Calculated properties

- Hf4PtS8Se2, 2D sheet: RPBE ionisation energy 6.03 eV
- WSTe [R3m], sheet, 2 layers: LDA (remark: doubtful) ionisation energy 5.95 eV
- Hf6S10TeSe, 2D sheet: PBEsol (remark: doubtful) ionisation energy 5.79 eV
- Li3PSe4 [I-42m], (100) surface, 8.9 Å film: RPBE+D3 ionisation energy 5.35 eV